We ran DFT-r2SCAN on alpha-antimony(III,V) oxide and found that its energy separation between the two highest valence bands is 0.00 eV.